{"formula": "LiInSiO4", "sg": "Pnma", "xc": "DFT (r2SCAN)", "energy of a vacancy of O in a face [eV]": 4.53}
{"formula": "Ca2Mo3O8", "sg": "P-1", "xc": "r2SCAN+U", "energy of a vacancy of O in a face [eV]": 4.60}
{"formula": "Bi2Ga4O9", "sg": "Pbam", "xc": "DFT (r2SCAN)", "energy of a vacancy of O in a face [eV]": 3.33}
{"formula": "BaV6O11", "sg": "Cmcm, #63", "xc": "r2SCAN+U", "energy of a vacancy of O in a face [eV]": 3.79}